{"formula": "Cu2GaAlO4", "sg": "P-3m1", "case": "ε_biax = +3.6% in the (10-10) plane, all other strains zero", "xc": "MACE-MPA-0 (machine-learned potential)", "softest optical mode frequency at q = 0 (negative if unstable) [cm^-1]": 66.36}